DFT results

Ca2Ni3CuSi4 (space group P-4m2); r²SCAN (remark: metallic, and in good metals electrons carry most of the heat); bulk modulus divided by modulus of rigidity 2.05; P-wave velocity V<sub>P</sub> 6.37 km s⁻¹; speed of sound (transverse waves) 3.46 km s⁻¹; Debye sound velocity v<sub>D</sub> 3.86 km s⁻¹; Debye temperature 465 K; minimal lattice thermal conductivity (k<sub>min</sub>) 1.2 W/m·K